Simulation summary

WC predicts that monoclinic AlB₃P₃As (space group Pm) has an electron effective mass of 0.34 m_e.
HSEsol predicts that monoclinic Ta₅Cr (space group C2/m) (+2% uniaxial strain along [001], other dimensions held) has a density of states within about 0.2 eV of the Fermi level of 0.835 states/eV per atom, an energy relative to the unstrained cell of 5.968 meV/atom and a uniaxial stress, positive in tension of 5.674 GPa.